Computed values

HSE gives the point defect Si_{As} (site 2 of 6) in In6GaAs6Sb (Cm, no. 8) (1 out of 18) (remark: doubtful) a substitution energy E_sub of 1.85 eV.
DFT-LDA predicts that the point defect Te_{S} (site 2 of 4) in HgZn2S3 (R3, no. 146) (1 out of 24) (remark: doubtful: it includes the strain energy of another functional's geometry) has a substitution energy E_sub of 0.95 eV.